{"formula": "S at the Σ9 symmetric tilt grain boundary with [1-10] tilt axis and (114) habit plane in fcc Cu", "case": "on a Cu site at a distance of 1.0 Å from the grain boundary plane, 1 solute atom per 1.08 nm² of boundary", "xc": "r²SCAN", "remark": "this method missed its lab check", "ΔE_seg (bulk Cu substitutional reference, negative = exothermic segregation) [eV]": -0.36}